[r2SCAN meta-GGA] a-In–Ga–Zn–O with cation ratio In:Ga:Zn = 2:1:2, In atom (bonded to 4 O; 3.46 Å from the defect) at an O vacancy holding one H (charge +1; as H on metal; the missing O was bonded to 1 In, 1 Ga and 1 Zn; nearest metals Ga at 1.8 Å, Zn at 1.9 Å, In at 2.2 Å, In at 3.5 Å and Ga at 3.5 Å) (remark: such values missed their lab check, which had only other elements; a learned potential made the glass): indium-115 quadrupolar coupling C_Q = 322 MHz, ηQ = 0.09
[HSE06 hybrid DFT] zinc-blende Si0.5Ge0.5 (F-43m), vacancy–vacancy defect pair (V_Ge–V_Si), an ordered alloy, charge -1, spin 1/2, about C1 symmetry, nucleus: Si with 4 Ge at 2.39 to 2.42 Å, 2.39 Å from the atom with the most spin (remark: the ground state is unsure; sensitive to the k-mesh; the isotropic part lacks core polarization): ²⁹Si principal hyperfine coupling constant (smallest in magnitude) = -12.0 MHz, ²⁹Si hyperfine parameter A2 (principal values ordered by magnitude) = -14.4 MHz, ²⁹Si principal hyperfine coupling constant of largest magnitude = -27.7 MHz
[DFT-LDA] TiO2:Sc (rutile, 2 Sc_Ti + 1 V_O in 8 f.u.), lowest arrangement found, stress-free, space group Imm2, the ideal rutile cell's axes a ≤ b (remark: the same calculation in PBEsol on the r2SCAN+rVV10 structure missed its lab check): optical dielectric constant along the a axis = 5.84, ion-clamped dielectric constant along b = 5.84, optical dielectric constant along the c axis = 6.52
[LC-ωPBE-D3(BJ)/SMD//B3LYP-D4] acid hydrolysis of the Si–N bond in the silicon nitride cluster model Si(NH2)2F-NHSiH3 by H3O⁺ in aqueous solution, no further explicit waters, etchant at 1 mol/L, associative path (remark: this method missed its lab check; probably overstates the barrier, as another protonated group would leave first; a lower path may exist; with so few waters the separated reactants lie too high, so the etchant seems too reactive; ωB97M-V's Si-N barriers are far below those from measured etch rates): Gibbs free energy of activation ΔG‡ at 25 °C for the greatest climb from the reactants or any previously reached minimum = 130.7 kJ/mol, log10 k (Eyring, per bond, k in s⁻¹, 25 °C, 1 M etchant) = -10.1
[HSE06 on r²SCAN+rVV10 geometries] polar orthorhombic (Pca21) Hf0.5Zr0.5O2 with Dy on 6.25% of the cation sites and compensating vacancies on 1.56% of the O sites, stress-free, one quasi-random Hf15Zr15Dy2O63 cell (remark: not checked against measurements; 4f levels left out): calculated energy gap (counting any defect levels) = 4.88 eV
[r²SCAN+rVV10] HBr/m-HfO2(-111) at a coverage of 0.8 HBr per nm², starting from the clean surface, 1.31 nm² cell: average Bader charge on added Br atoms coordinated to 1 Hf = -0.70 e, mean Br-Hf bond length for added Br bonded to 1 Hf = 2.713 Å
[ωB97M-V//ωB97X-D3(BJ)] gaseous Ni(NH2)2⁻, anion of: diamidonickel (remark: a structure keeps a stray imaginary mode): spin multiplicity of the ground state = 2
[rev-vdW-DF2] formation of GaI3(g) from 1/2 Ga2I6(s), molecular crystal, space group P21/c, 2 formula units per primitive cell (remark: this method missed its lab check on differences between like compounds): zero-point energy contribution to the sublimation enthalpy = -1.3 kJ/mol
[DD-RSH-CAM] sinoite (Si2ON2), substitutional zirconium impurity at the silicon site (remark: less sure for a partly filled d or f shell; the host's gap may be too wide): donor level (+1/0) above Ev = 0.93 eV, donor level (+1/0) below Ec = 7.17 eV
[ωB97M-V//r²SCAN+rVV10] (10-10) surface of fluorinated wurtzite-type ZnO, 11.9 F atoms/nm², reaction Zn(CH3CN)* + CH3CN(g) → Zn(CH3CN)2* at a top Zn atom (originally bonded to 4 F and 1 O), 1.34 nm² cell (remark: not checked against measurements; the surface is metastable, as it has a lower form): ligand-uptake reaction energy = -0.96 eV
[PBE0-D3(BJ)] gas-phase reaction WMeCl5 → WCl5 + Me: W-C internuclear distance to the outgoing ligand in the undissociated reactant = 2.144 Å, Σ(Wiberg-Mayer bond orders) to the leaving ligand = 0.85, reciprocal of the compliance constant of the bond that breaks = 174 N/m, Bader charge of the leaving ligand in the reactant = -0.22 e, vertical electronic dissociation energy (unrelaxed fragments) = 218 kJ/mol
[RPBE//rev-vdW-DF2] SiH4 adsorbed on the Si-terminated Mo3Si(110) surface (remark: the same calculation in rev-vdW-DF2 missed its lab check): adsorption energy (negative values indicate binding) = -0.84 eV